Q: What does a mean-field microkinetic model on optB88-vdW//rev-vdW-DF2 (worse than guessing on published processes) give for the thermal ALD cycle MoOCl4 → purge → Si2Cl6 → purge → H2 → purge for Mo5Si3 on the Si-terminated (110) surface of Mo5Si3 (doses: 10 Pa for 2 s then 100 Pa for 10 s then 100 Pa for 10 s, with 5 s purges) (remark: this model missed its lab check; some by-products' volatility is assumed; saturation is unsure, as dense layers rebuild the surface; no growth of Mo5Si3, with solid SiO2 favoured; that may be false, as this functional puts deposition too far uphill)?
A: The net growth per cycle of molybdenum at a deposition temperature of 100 °C is 0.00 atoms/nm², the net growth per cycle of silicon at a deposition temperature of 100 °C is 0.00 atoms/nm², the net growth per cycle of molybdenum at a deposition temperature of 300 °C is 0.00 atoms/nm² and the net growth per cycle of silicon at a deposition temperature of 300 °C is 0.00 atoms/nm².

Q: What does a mean-field microkinetic model on rev-vdW-DF2 (worse than guessing on published processes) give for the thermal ALD cycle MoO2I2 / purge / NH3 / purge for Mo on Mo(111) (doses: 10 Pa for 2 s then 100 Pa for 10 s, with 5 s purges) (remark: this model missed its lab check; a real surface may go on oxidising; saturation is unsure, as dense layers rebuild the surface; no growth of Mo, with solid MoO2 favoured; that may be false, as this functional puts deposition too far uphill)?
A: The net growth per cycle of molybdenum at a deposition temperature of 200 °C is 0.00 atoms/nm².

Task: estimate the result of a mean-field microkinetic model on r2SCAN+rVV10//rev-vdW-DF2 (worse than guessing on published processes) for thermal ALD of MoSi2 on Si-terminated hexagonal MoSi2(10-11) from Mo((CH3)3CN)2(N(CH3)2)2, then Si3H8 (doses: 10 Pa for 2 s then 100 Pa for 10 s, with 5 s purges) (remark: this model missed its lab check; growth from the precursor alone may be false; the model has no sink for the precursor's carbon, so any that stays limits growth; saturation is unsure, as dense layers rebuild the surface; no growth of MoSi2, with solid Si3N4 favoured; that may be false, as this functional puts deposition too far uphill; not yet steady).
Answer: net growth per cycle of molybdenum at a deposition temperature of 100 °C 0.035 atoms/nm² and net growth per cycle of silicon at a deposition temperature of 100 °C 0.00 atoms/nm²